{"formula": "As in Si(001) under +0.5% strain exposed to Ga at Δμ_Ga = −0.28 eV", "xc": "VASP (PBE)", "excess surface free energy per unit area [J/m^2]": 1.10, "chemical potential Δμ at clearing [eV]": -0.572, "distance to the nearest phase boundary [eV]": 0.29, "segregation energy ΔE_seg [eV]": -0.731}